Compound & Case & Theory & Remark & Log10 of the uptake rate on hydroxylated SiGe over that on SiO2 (150 °C) \\
\hline
Si0.5Ge0.5(100), with OH on each dimer's Si and H on its Ge, on alternate sides of the row versus amorphous SiO2 with 4.1 OH per nm² & initial uptake of tricarbonyl(trimethylenemethane)ruthenium with no inhibitor, precursor partial pressure 10 Pa & transition-state theory on optB88-vdW//r²SCAN+rVV10 (no better than guessing on published processes) & r2SCAN+rVV10 missed its lab check on sticking probabilities; first steps on ideal surfaces, not a film's selectivity; one patch of a glass that a learned potential made; the reference surface relaxed to a lower form; the slab has a lower form; this approach missed its lab check on selectivity; uptake on hydroxylated SiGe is rough & -5.3 \\